Computed values

AgCeGe in P6₃mc by r2SCAN meta-GGA => net moment 0.00 μB/atom
Cr3NbO8 in P2 by r2SCAN+U => net moment 0.58 μB/atom
AsCdTl in Pnma by r2SCAN+rVV10 => net moment 0.00 μB/atom
BPt₂Sc in P6₂22 by r2SCAN meta-GGA => net moment 0.00 μB/atom